| Compound | Space group | Case | Functional | Remark | Result | expt. |
|---|---|---|---|---|---|---|
| Na2LiTaNb2O6 | #156 | - | r2SCAN | - | enthalpy of formation -2.5 eV/atom | - |
| beta-K2SO4-type dibarium silicate | - | - | r²SCAN0, of the electrons alone, at long wavelengths | - | birefringence 0.027; refr. index 1.764 | refractive index 1.81 (at 589 nm, least principal value) |
| lutetium lithium fluoride | #14 | - | HSE06 | - | calculated minimum direct energy gap 9.46 eV | LiLuF4 (scheelite, I41/a): band gap 11.0 eV |
| BaSrSn | #62 | - | r2SCAN | - | magnetic moment 0.0 Bohr magnetons per atom | - |
| SmNiP (10-14) | #194 | non-spin-polarized | r2SCAN | - | γ_surf 1.4 J m-2 | - |
| Ti4N5 | #87 | - | r2SCAN | - | reflectance difference between polarizations at 633 nm 6 points; a* − b* -8.0 | - |
| CuRe2O6 | #71 | - | r2SCAN | - | optical transmission window width above the lowest-energy plasmon 0.00 eV; spectral width of the hyperbolic region 0.00 eV; C* 22; L* colour parameter 74; a* 5; b* value 21 | - |
| Cs2YBi | #63 | - | r2SCAN | the magnetic order is undecided | maximum atomic magnetic moment μ_max 0.05 μ_B; saturation magnetic polarisation J_s 0.02 T; magnitude of the spin polarization at the Fermi level 30 % | - |